First-principles data

| Crystal | Case | Functional | Remark | Shortest bond from adsorbate Ti to surface F [Å] | Shortest bond from adsorbate O to surface Ti [Å] | Largest change in Ti-O bond length on adsorption [Å] | Largest change in C-O bond length on adsorption [Å] | Largest change in C-H bond length on adsorption [Å] |
|---|---|---|---|---|---|---|---|---|
| Ti(OiPr)4 adsorbed on fluorinated rutile TiO2(110), with 5.2 terminal F and 5.2 bridging F per nm² | molecular adsorption, coverage 0.65 nm⁻² | r²SCAN+rVV10 | partly dissociated, with a bond stretched by over 18%; the surface is metastable, as it has a lower form; at best metastable, as a reacted form is lower in r2SCAN+rVV10 | 2.33 | 1.97 | 0.338 | 0.068 | -0.014 |